Q: What does vdW-DF2 give for tin hafnium oxide (Sn3HfO8) (C222)?
A: The volume is 15.4 Å³ per atom.

Task: estimate the BLYP result for Ge3O8Pb (C2/m) (-0.8% uniaxial strain along [010]) (remark: doubtful: the gap is so narrow that the bands may be inverted).
Answer: hole mass (harmonic mean over directions) 1.819 m_e